crystal & symmetry & case & theory & remark & result \\
\hline
clean platinum (111) surface & - & reaction HfCl4 → HfCl3* + Cl* at a full inhibitor layer of acetic acid (bound by AcOH → C2H3O2* + ½ H2; 7.2 per nm²), less one molecule per cell,, 1.67 nm² supercell & r2SCAN+rVV10 & an inhibitor lifts off the surface, over an unknown barrier; includes a rearrangement of the surface; the inhibitors move aside, over an unknown barrier & interatomic distance between the reacting hafnium and chlorine atoms at the transition state 2.91 Å; interatomic distance between the reacting chlorine and platinum atoms at the transition state 2.43 Å \\
pristine monoclinic ZrO2(-111) & - & etch step *Zr + *OH + HF(g) → *Zr-F + H2O(g) (HF turning OH into H2O; once the site has reacted with 1 HF), 1.33 nm² surface cell & ωB97M-V//r2SCAN+rVV10 & not checked against measurements & overall reaction energy, separated reactants to separated products -0.43 eV; reaction energy to the adsorbed products, referenced to the separated reactants, excluding desorption -1.12 eV; desorption energy of the volatile product 0.69 eV \\
gaseous InF2I & - & - & ωB97M-V//r2SCAN+rVV10 & only r2SCAN+rVV10 has a lab check's verdict & dimerisation energy per dimer, negative if bound -2.09 eV \\
ordered Hf0.5Zr0.5O2 & Pc & N(O), polar orthorhombic phase, Hf and Zr in alternate (001) planes, charge 0, spin 1/2, on the O site with 2 Hf and 1 Zr at a mean 2.11 Å, about C1 symmetry, nucleus: O with 2 Zr at 2.13 to 2.26 Å and 2 Hf at 2.14 to 2.24 Å, 2.78 Å from the atom with the most spin & r2SCAN on HSE06 geometries & this charge is never the stable one; in a test radical the isotropic part was over 25% off the all-electron value & isotropic hyperfine parameter a for ¹⁷O -12.7 MHz; uniaxial hyperfine constant b of the oxygen-17 nucleus (A∥ = a + 2b) -4.77 MHz \\
OH/4H-SiC(0001) (1 OH on every top-layer Si) & - & C atom (bonded to 3 H and O; one of 4 alike) of intact adsorbed Hf(OMe)4, adsorption density 1.02 nm⁻² & r2SCAN+rVV10 & an idealized termination & shortest C–H bond length 1.09 Å; longest C-H bond distance 1.10 Å; C–O bond length 1.41 Å; z − z(top heavy atom of the adsorbate-free surface) 3.0 Å \\
a-InGaZnO4 (cooling rate 3 K/ps) & - & Zn atom (bonded to 4 O; 3.90 Å from the defect) at an O vacancy (charge 0; the missing O was bonded to 1 In, 1 Ga and 2 Zn; nearest metals In at 1.5 Å, Ga at 1.8 Å, Zn at 2.2 Å, Zn at 2.7 Å and Ga at 3.5 Å) & LAK on r2SCAN geometries & such values missed their lab check; a learned potential made the glass; includes a lasting rearrangement of the glass & C_Q (e²qQ/h) of ⁶⁷Zn 21.7 MHz \\
AlN & P63mc & T2-type planar fault (I3) lying on (0001) & LDA on r2SCAN geometries & not checked against measurements & planar fault energy 199 mJ/m² \\
Mo–Xe pair (neutral atoms, isolated) & - & lowest-energy electronic solution found, vs. two non-interacting atoms & scalar-relativistic MP2 & not checked against measurements & interaction energy ΔE_int at 0.8 Å 651.8 eV; interaction energy ΔE_int at 0.9 Å 418.5 eV; interaction energy ΔE_int at 1 Å 277.9 eV; interaction energy ΔE_int at 1.1 Å 186.9 eV; interaction energy ΔE_int at 1.2 Å 126.4 eV; interaction energy ΔE_int at 1.3 Å 86.83 eV \\